PET-OMat-S (machine-learned potential) run on HgPb₃Te₄ [Pm3̄m, no. 221] finished: elastic Debye temperature = 148.1 K
HSE06 run on LaIrSbO₆ [P312, no. 149], neutral O vacancy (V_{O}), supercell size: 27 atoms, reference: pure elements (remark: doubtful: it includes the strain energy of another functional's geometry) finished: formation energy = 3.2 eV
mBEEF run on Sn4S6SeTe [P3m1], neutral Se-on-Sn antisite (site 4 of 4), 36-atom cell finished: density of states within about 0.4 eV of the Fermi level = 0.165 states/eV per atom
PBEsol run on NbMoWCrN₂ [P4mm, no. 99] finished: density of states within about 0.4 eV of the Fermi level = 0.490 states/eV per atom, spin polarisation near the Fermi level = 18.94 %, largest spin moment on one atom = 1.848 μB, energy of mixing from NbMo2CrN2 and NbW2CrN2 in the P4mm structure = -9.323 meV/atom